DFT results

monoclinic YLuO<sub>4</sub> (010) surface (Cm), 5.4 Å slab
functional: HSEsol+SOC
electron affinity: 1.25 eV

Mg2Cd3S3Te2 (R3m), (11-20) surface, 6.4 Å film
functional: DFT-r2SCAN
electron affinity: 3.58 eV

SnAu2F8 (P-1), sheet, 1 layer
functional: r2SCAN+D3(BJ)
electron affinity: 7.23 eV

Cd5S4Se (I-4), (100) surface, 13.9 Å film
functional: DFT-r2SCAN
electron affinity: 4.86 eV

CdAs2 (P41212), (001) surface, 5.1 Å film
functional: HISS
electron affinity: 3.13 eV

rhombohedral SnAs (R3m), sheet, 3-layer stack
functional: r2SCAN+D3(BJ)
remark: doubtful
electron affinity: 4.45 eV

hexagonal delafossite CuYO<sub>2</sub> (11-20) surface, 7.0 Å slab
functional: DFT-r2SCAN
electron affinity: 1.67 eV

monoclinic ZrF<sub>4</sub> (001) surface (P2<sub>1</sub>/c), 11.5 Å slab
functional: WC
electron affinity: 4.83 eV

MoCuO<sub>4</sub>-III (010) surface, 14.5 Å slab
functional: DFT-r2SCAN
remark: not the ground state
electron affinity: 6.19 eV

orthorhombic SnAg<sub>2</sub>Se<sub>3</sub> (010) surface (Fdd2), 19.2 Å slab
functional: DFT (LDA)
electron affinity: 5.19 eV

tetragonal WZn<sub>2</sub>MgN<sub>4</sub> (100) surface (I-42m), 7.0 Å slab
functional: DFT-HSE06
electron affinity: 5.44 eV

monoclinic Ga<sub>2</sub>In<sub>3</sub>P<sub>4</sub>Sb (010) surface (Cm), 8.2 Å slab
functional: TM
electron affinity: 3.95 eV

γ-CuI (F-43m), (110) surface, 8.4 Å film
functional: DFT-PBEsol
electron affinity: 2.92 eV
experimental value: CuI (F-43m): electron affinity = 3 eV

orthorhombic Ga<sub>2</sub>In<sub>3</sub>AsSb<sub>4</sub> (100) surface (Imm2), 6.7 Å slab
functional: BEEF-vdW
electron affinity: 4.61 eV

orthorhombic ordered InAs<sub>0.2</sub>Sb<sub>0.8</sub> (100) surface (Imm2), 9.1 Å slab
functional: HISS
electron affinity: 3.67 eV

tetragonal ZrCu<sub>2</sub>F<sub>8</sub> (101) surface (I422), 9.4 Å slab
functional: r2SCAN+D3(BJ)-ATM
electron affinity: 6.93 eV

trigonal Zn<sub>3</sub>S<sub>2</sub>Te (11-20) surface (P3m1), 7.9 Å slab
functional: HISS
electron affinity: 3.14 eV

orthorhombic LiO<sub>2</sub> (001) surface (Pbca), 3.7 Å slab
functional: vdW-DF-cx
electron affinity: 5.45 eV

hexagonal Li<sub>3</sub>As (0001) surface (P6<sub>3</sub>/mmc), 7.8 Å slab
functional: DFT-r2SCAN
electron affinity: 1.41 eV

monoclinic SnPbO<sub>3</sub> (110) surface (C2/m), 12.7 Å slab
functional: WC
electron affinity: 3.26 eV

TlCaBr<sub>3</sub>, Na dopant on a Ca site in a sheet, site fraction 1/6
functional: HISS
remark: doubtful
electron affinity: 5.74 eV

trigonal AgCsTeCl<sub>6</sub> (11-20) surface (P312), 10.4 Å slab
functional: DFT (LDA)
electron affinity: 4.75 eV

monoclinic ordered GaTe<sub>0.25</sub>S<sub>0.75</sub> (Cm), sheet, 2-layer stack
functional: PBEsol+D3(BJ)
remark: doubtful
electron affinity: 3.80 eV

CuC2NH2Br, sheet
functional: DFT-HSE06
electron affinity: 3.34 eV